At the r2SCAN+rVV10 level, the band of the symmetric C-H stretch of CH2 bonded to C and Si (one mode per cell) at the reacting site before the step O-H* + O-Si(nPr)Cl2* → (O)2Si(nPr)Cl* + HCl (earlier: Si(nPr)Cl3 binds at O-H and loses Cl as HCl) on a-SiO2 with 4.1 surface OH sites per nm² (1.5 nm² cell) (remark: not checked against measurements; one small patch, and a learned potential made the glass) shows a surface-normal component of the infrared intensity per cell of 0.0 km/mol.

At the DFT (PBEsol) level, the band of the N-H stretch of weakly hydrogen-bonded NH bonded to two Si (2 modes per cell) at the reacting site before the step N-H* + B2H6 → N-B2H5* + H2 on β-Si3N4(0001) covered with NH2 (6.0 nm⁻²) and NH (6.0 nm⁻²) (1.5 nm² cell) (remark: not checked against measurements; rough, from few k-points) shows an integrated IR absorption intensity per cell, summed over both in-plane polarisations of 850 km/mol.

At the r2SCAN+rVV10 level, the band of the C-C stretch of CH3 bonded to C (mixed with the rock of CH3 bonded to C; the 2nd highest in wavenumber of 3 such; one mode per cell) at the reacting site after the step Si-H* + Mo(NtBu)2(NMe2)2 → Si-Mo(NtBu)2(NMe2)* + HNMe2 on 2×1-reconstructed (100) face of silicon with one hydrogen atom chemisorbed on every dimer atom (1.2 nm² cell) (remark: not checked against measurements; the product may have lower forms) shows a surface-normal component of the infrared intensity per cell of 0.1 km/mol.